Simulation summary

| Formula | Symmetry | System | Functional | Remark | Result |
|---|---|---|---|---|---|
| MgZnO2 (magnesium zinc oxide) | - | (11-20) thin film, about 8 Å thick ({110} on the underlying cubic axes), with Sn for the outermost Zn | PBEsol | - | IP 5.12 eV |
| Ag-Cu-Sn compound AgCu2Sn | P21/m | iron-on-copper substitution (Fe_Cu) (next to 2 Ag, 6 Cu and 4 Sn), 6.25% Fe | LDA | - | cell length a 4.836 Å; b 4.348 Å; cell parameter along the c axis 5.619 Å; ⟨d⟩ from the doped site to its 12 NNs 2.698 Å; volume change per atom -0.233 % |
| CsCNS | - | (100) thin film, about 8 Å thick, with Se for the outermost S | PBE | - | average nearest-neighbour interatomic distance 1.828 Å; separation of the outermost nuclei along the surface normal 8.001 Å; distance from a substituted site to the nearest host atom in the film 1.798 Å |
| TiCrBr6 | - | sheet | PBE | - | E_vac − E_CBM 4.81 eV |
| WGeSi | I4mm | (100) surface plane, 4.9 Å film | PBE | - | N(E) within ~0.2 eV of E_F 0.506 states/eV per atom |
| Pt-Bi compound PtBi2 | P31m | lead-on-bismuth substitution (Pb_Bi) (site 3 of 3), 16.7% Pb | PBE | - | N(E) within ~0.4 eV of E_F 0.445 states/eV per atom |
| CoAl6 | Immm | - | PBEsol | - | calculated energy gap 0.00 eV |
| Al2O3 (aluminum oxide) | R3m | (11-20) surface plane, 9.0 Å film | PBEsol | - | average nearest-neighbour interatomic distance 1.802 Å; geometric slab thickness excluding atomic radii 8.666 Å; minimum nearest-neighbour distance 1.706 Å |
| Lu4SO5 | C2 | - | r2SCAN | doubtful | harmonic mean of the directional hole effective masses 1.511 m_0 |
| Mn4Co3IrSi4 (manganese cobalt iridium silicide) | Pm | - | LDA | - | volume per atom 11.4 A^3/atom |
| Si2CGe | R3m | (11-20) surface plane, 6.8 Å film | PBE+D3(BJ) | - | N(E) within ~0.2 eV of E_F 0.193 states/eV per atom |
| WSeS | C2/m | nanosheet, 1 layer | rev-vdW-DF2 | - | enthalpy of formation -0.70 eV/atom |
| C2Si | P3m1 | (11-20) surface plane, 5.9 Å film | r2SCAN+rVV10 | - | calculated energy gap 0.55 eV |
| Be3Te2S | Cc | lithium-on-beryllium substitution (Li_Be) (site 3 of 3), 1 in 18 | r2SCAN | - | substitution energy E_sub 0.24 eV |
| Ti5Nb2N7 (titanium niobium nitride) | C2/m | neutral missing nitrogen atom (V_N) (site 4 of 4), 42-atom cell | r2SCAN | - | N(E) within ~0.4 eV of E_F 0.416 states/eV per atom |
| SnGe3O8 | Immm | neutral missing germanium atom (V_Ge) (site 2 of 2), 36-atom cell | rSCAN | - | calculated width of the largest electronic gap close to E_F 1.633 eV; calculated energy separation between the highest filled and lowest empty states 0.000 eV |